Computed values

Tl₂ThLi₂S₄ (#12), neutral vacancy on the Th sublattice, 36-site supercell
functional: DD-RSH-CAM
calculated widest band gap in the vicinity of the Fermi level: 1.802 eV
calculated occupied-unoccupied gap: 1.802 eV

fluorite-type In₂Pt, Ga substituting for In, sublattice concentration 1/16
functional: DFT (LDA)
remark: doubtful: it includes the strain energy of another functional's geometry
substitution energy E_sub: 0.1 eV

ZnCoFe (#107), (110) face, 10.1 Å slab
functional: HISS
calculated E_g: 0.0 eV

SnTe₃ (#129), (100) face, 8.8 Å slab
functional: MS-PBEl
electron work function: 4.4 eV